First-principles data

DFT-r2SCAN predicts that Si5GeSn4 (Cm) has a heat of formation of 0.13 eV/atom.

In the lab, GeP (C2/m) shows a formation enthalpy of -21 kJ/mol (298.15 K). MACE-MPA-0+D3(BJ) (machine-learned potential) gives GeP (C2/m) a heat of formation of 0.00 eV/atom.

DFT-PBE predicts that MgGeSn₂O₆ (R3) has a heat of formation of -1.66 eV/atom.

DFT-PBE gives Ti2CN (R-3m) (remark: doubtful: it includes the strain energy of another functional's geometry) a heat of formation of -1.33 eV/atom.

DFT-r2SCAN gives BiSb3Se3Te3 (Cm) (remark: doubtful: it includes the strain energy of another functional's geometry) a heat of formation of -0.20 eV/atom.

DFT (LDA) predicts that RbKRe₄As₄ (C2/m) has a heat of formation of -0.06 eV/atom.

PET-MAD-S 1.6 (machine-learned potential) gives HfTaTiVSi₈ (Cm) a heat of formation of -0.42 eV/atom.

DFT-PBEsol predicts that La2CdSnO6 (P21/c) has a heat of formation of -2.48 eV/atom.

PET-MAD-S 1.6+D3(BJ) (machine-learned potential) predicts that InGa₅As₆ (Cm) has a heat of formation of -0.42 eV/atom.

revTPSS predicts that a nanosheet of SiGe₃C₄ (remark: doubtful: it includes the strain energy of another functional's geometry) has a heat of formation of 0.62 eV/atom.

DFT-PBE predicts that TaWS₂Se₂ (Pm) (remark: doubtful: it includes the strain energy of another functional's geometry) has a heat of formation of -0.77 eV/atom.

PET-MAD-S 1.6 (machine-learned potential) predicts that Cs₂AgInCl₂F₄ (I4/mmm) has a heat of formation of -2.29 eV/atom.

DFT-PBE gives Pt3NiSi4 (Pm) a heat of formation of -0.63 eV/atom.

PW91 gives Fe6Co4NiPd (I4/mmm) (remark: doubtful: it includes the strain energy of another functional's geometry) a heat of formation of -0.04 eV/atom.

MACE-MPA-0+D3(BJ) (machine-learned potential) predicts that NaSc₂AgO₄ (C2/m) has a heat of formation of -2.72 eV/atom.

DFT-PBEsol predicts that TiRuNiAl (P4mm) (remark: doubtful: it includes the strain energy of another functional's geometry) has a heat of formation of -0.66 eV/atom.